First-principles data

bare copper(111) versus amorphous SiO2, OH coverage 4.1 nm⁻², initial uptake of RuO4 after the inhibitor trimethoxy(phenyl)silane (100 Pa; a full layer wherever it stays), precursor pressure at the surface 10 Pa
functional: transition-state theory on optB88-vdW//r²SCAN+rVV10 (no better than guessing on published processes)
remark: r2SCAN+rVV10 missed its lab check on sticking probabilities; first steps on ideal surfaces, not a film's selectivity; one patch of a glass that a learned potential made; the slab has a lower form; this approach missed its lab check on selectivity; uptake on Cu(111) may be too high
log10 of the ratio of the uptake rate on Cu(111) to that on SiO2 at 250 °C: 6.0
log10 of the ratio of the uptake rate on Cu(111) to that on SiO2 at 350 °C: 6.0